According to HSEsol, a (001) film of Na2TiO3 (about 8 Å thick, with Li for the outermost Na) has a calculated lowest direct bandgap of 5.250 eV. According to r2SCAN, W substituting for Sc (W_Sc) (8-fold site) in Sc3Zn2In (#123) (1 in every 12 substituted) has a ΔE_sub of 2.34 eV. At the PBEsol level, Mg2Ir5ZnB2 (P4/mbm) (remark: doubtful) shows a density of states within about 0.4 eV of the Fermi energy of 0.387 states/eV per atom. According to r²SCAN+D3(BJ), an isolated sheet of ScHf3Te8 (#12) (1L nanosheet) has a heat of formation of -0.93 eV/atom. At the SCAN+rVV10 level, an isolated sheet of ordered PtS1.5Se0.5 shows an electron affinity of 4.49 eV. According to PBEsol, the (0001) surface of Ag2ZrCl6 (R-3) (17.5 Å film) has a surface formation energy of 0.02 J/m². At the LDA level, InGa6P4Sb3 (Cm) shows a calculated energy gap of 0.00 eV. At the SOGGA level, the Sc8Ta(001) surface (#139) (film thickness 4.5 Å) shows a density of states within about 0.2 eV of the Fermi energy of 2.133 states/eV per atom.